Calculated properties

According to PBEsol+DMFT, NbO [Pm-3m] (+1% uniaxial strain along [111], other dimensions held) has a largest lasting moment of a d shell in the paramagnet of 0.109 μB, a largest instantaneous moment of a d shell of 1.583 μB and a mass enhancement of the quasiparticles of 1.133.